Calculated properties

At the optB88-vdW level, the (001) surface of monoclinic Sr$_3$Au$_2$Sn$_2$ (C2/m) (22.7 Å thick film) shows a mean density of states in a window of roughly ±0.2 eV centred on E$_F$ of 0.697 states/eV per atom.
According to r²SCAN-L, a (11-20) film of Co2NiSi3 (about 8 Å thick ({110} on the underlying cubic axes), with Pd for the outermost Co) has a mean density of states in a window of roughly ±0.2 eV centred on E$_F$ of 0.418 states/eV per atom.
At the DD-r²SCANH level, gallium on the aluminum site in tetragonal BeAl$_2$SiN$_4$ (I$\bar{4}$2m) (substituted fraction x = 1/16) shows a computed largest gap near E$_F$ of 5.717 eV and a computed gap between the highest occupied and lowest unoccupied levels of 5.717 eV.
At the HSEsol level, hexagonal In$_2$O$_3$ (P6$_3$/mmc) shows a computed bandgap energy of 2.1 eV. As measured, In2O3 (cubic, Ia-3) has a band gap of 2.8 eV (direct).
According to SOGGA, cubic Mn$_2$CoGa (F$\bar{4}$3m) has a mean density of states in a window of roughly ±0.4 eV centred on E$_F$ of 1.057 states/eV per atom, a degree of spin polarisation around E$_F$ of -26.07 % and a largest on-site spin moment of 3.134 Bohr magnetons.
At the r²SCAN level, the (110) surface of Ba2CaFeO6 (Fm-3m) (11.5 Å film) (remark: doubtful: it includes the strain energy of another functional's geometry) shows a surface energy γ of 1.2 J/m2.
According to PBEsol, the (11$\bar{2}$0) surface of trigonal HfTi$_2$SiC$_4$ (P3m1) (6.7 Å thick film) has a surface energy γ of 1.9 J/m2.
According to r²SCAN, Ni substituting for Nb (7-fold site) in Nb5Te4 (I4/m) (1 in 15) has a substitutional energy of 0.2 eV.